Computed values

## La6Sn2NO in Fm-3m, Al substituting for Sn, 1 in 8
PET-OMat-S (machine-learned potential) results
substitution energy: 1.05 eV

## tetragonal neptunium rhodium germanide NpRh$_{2}$Ge$_{2}$ in I4/mmm, Si dopant on a Ge site, 25% Si
r2SCAN+SOC results
density of states within about 0.4 eV of the Fermi level: 0.743 states/eV per atom
net spin moment of the cell: 8.139 μB
largest spin moment on one atom: 3.686 μB
largest orbital moment on one atom, in size: 1.638 μB

## rhombohedral intermetallic Co$_{3}$Pt$_{3}$Ni in R3m
DFT (PBEsol) results
density of states within about 0.4 eV of the Fermi level: 1.161 states/eV per atom
spin polarisation near the Fermi level: -54.23 %
largest spin moment on one atom: 1.936 μB

## orthorhombic TaAsTe(001) in Immm, 6.4 Å film
DFT (PBEsol) results
work function: 4.67 eV

## rhombohedral barium nickel sulfide Ba$_{3}$NiS$_{4}$ in R$\bar{3}$c
HSE06 hybrid DFT results
largest spin moment on one atom: 1.313 μB

## triclinic cadmium sulphide in P1, neutral Cd vacancy (site 3 of 6), 36-atom cell, Cd-rich
HSE06 hybrid DFT results
remark: doubtful: it includes the strain energy of another functional's geometry
formation energy: 5.30 eV

## hexagonal intermetallic Rh$_{3}$Pt in P6$_{3}$/mmc
r2SCAN+SOC results
volume: 14.2 Å³ per atom

## monoclinic yttrium tantalum oxide Y$_{5}$Ta$_{2}$O$_{12}$ in C2/m
r2SCAN meta-GGA results
volume: 13.4 Å³ per atom

## tetragonal intermetallic Hf$_{2}$Au$_{2}$In in P4$_{2}$/mnm, Pb dopant on an In site, 1 in 8
PET-OMat-S (machine-learned potential) results
substitution energy: 0.77 eV

## rhombohedral zinc indium manganese oxide ZnIn$_{2}$MnO$_{6}$ in R3, Pb dopant on an In site (site 1 of 2), 1 in 8
DD-r2SCANH results
theoretical gap between filled and empty levels: 1.404 eV
net spin moment of the cell: 11 μB
largest spin moment on one atom: 2.787 μB

## monoclinic strontium indium germanide Sr$_{3}$In$_{4}$Ge$_{2}$(010) in C2/m, 6.9 Å film
DFT (PBEsol) results
density of states within about 0.2 eV of the Fermi level: 0.584 states/eV per atom

## rhombohedral lanthanum yttrium bismuth telluride LaYBiTe in R3m, P dopant on a Te site, 1 in 7
DFT (PBEsol) results
density of states within about 0.4 eV of the Fermi level: 0.422 states/eV per atom